First-principles data

compound & symmetry & case & method & remark & substitution energy [eV] \\
\hline
stannite Cu$_{2}$HgGeS$_{4}$ & I$\bar{4}$2m & In$_{\mathrm{Hg}}$ defect, under +1.5% of biaxial strain in the (001) plane, 1 in 4 & r²SCAN & - & -0.18 \\
LiSrSbS$_{3}$ & P2$_{1}$/c & Cd$_{\mathrm{Li}}$ defect, 1 in 4 & r²SCAN & doubtful: it includes the strain energy of another functional's geometry & 2.26 \\
NbW$_{2}$S$_{6}$ & - & Bi$_{\mathrm{S}}$ defect (next to 1 Nb and 2 W) in a sheet, 1 in 30 & r²SCAN+D3(BJ) & doubtful: it includes the strain energy of another functional's geometry & 2.65 \\
indium oxide & R3m & Pb$_{\mathrm{In}}$ defect (5-fold site), 1 in 14 & PBEsol & - & 2.06 \\
Cd$_{3}$Hg$_{3}$Se$_{2}$Te$_{4}$ & P3m1 & Ag$_{\mathrm{Cd}}$ defect (next to 3 Se and 1 Te), 1 in 9 & PBEsol & - & 1.29 \\
rutile GeO2 & P42/mnm & Ga substituting for Ge, 1 in 8 & PBEsol & doubtful: it includes the strain energy of another functional's geometry & 0.91 \\
NbW3S8 & P-6m2 & Se substituting for S (site 3 of 4), 1 in 24 & LDA & doubtful: it includes the strain energy of another functional's geometry & 0.84 \\
ordered Ga$_{0.5}$Al$_{1.5}$O$_{3}$ & R3 & Si$_{\mathrm{Ga}}$ defect, 1 in 4 & PET-OMat-S+D3(BJ) (machine-learned potential) & - & -0.48 \\
CoNi$_{3}$Si$_{8}$ & P4/mmm & Al$_{\mathrm{Ni}}$ defect (site 1 of 2), 1 in 12 & PBE & - & 2.67 \\
BaCaTi2O6 & Amm2 & Sr substituting for Ba, 1 in 4 & PET-OMat-S (machine-learned potential) & - & -0.29 \\
sodium zinc antimonide & P4/nmm & Au$_{\mathrm{Zn}}$ defect, 1 in 8 & LDA & doubtful: it includes the strain energy of another functional's geometry & -0.23 \\
ordered GaAs$_{0.8}$Sb$_{0.2}$ & Cm & Se$_{\mathrm{As}}$ defect (site 2 of 4), 1 in 12 & revPBE+D3(BJ) & doubtful: it includes the strain energy of another functional's geometry & 0.12 \\
InGaAlN$_{3}$ & P3m1 & Hg$_{\mathrm{In}}$ defect (site 1 of 2), 1 in 6 & LDA & doubtful: it includes the strain energy of another functional's geometry & 2.89 \\
LaRu$_{2}$Al$_{2}$B & P4/mmm & Mn$_{\mathrm{Ru}}$ defect, 1 in 8 & PBEsol & - & 0.96 \\
alumina & R$\bar{3}$ & N$_{\mathrm{O}}$ defect, 1 in 24 & r²SCAN & - & 5.60 \\
Al3As2Sb & Cm & Ge substituting for Al (next to 3 As and 1 Sb), 1 in 15 & PET-OMAD-S (machine-learned potential) & - & 1.01 \\
ordered BaHf$_{0.5}$Zr$_{0.5}$O$_{3}$ & P4/mmm & P$_{\mathrm{O}}$ defect (next to 2 Zr), 1 in 18 & r²SCAN & doubtful: it includes the strain energy of another functional's geometry & 8.05 \\
perovskite KMgF3 & Pm-3m & Cs substituting for K, 1 in 7 & PET-OMat-S+D3(BJ) (machine-learned potential) & - & 0.68 \\
NbMoCN & P3m1 & P$_{\mathrm{C}}$ defect, 1 in 9 & PBEsol & - & 0.27 \\
Cd4Se3Te & P3m1 & Al substituting for Cd (site 2 of 4), 1 in 16 & PET-OMat-S (machine-learned potential) & - & -0.06 \\
Zr5Al2C3 & C2/m & Ti substituting for Zr (site 3 of 3), 1 in 15 & r²SCAN & - & 0.18 \\
SnS2 & - & Br substituting for S in a sheet, 1 in 24 & PBE+D3(BJ) & doubtful: it includes the strain energy of another functional's geometry & -0.29 \\
trigonal tellurium & - & Sb$_{\mathrm{Te}}$ defect, 1 in 27 & r²SCAN & doubtful & 0.16 \\
ZrTi2N3 & P-3m1 & Hf substituting for Zr, 1 in 4 & MACE-MPA-0 (machine-learned potential) & - & -0.30 \\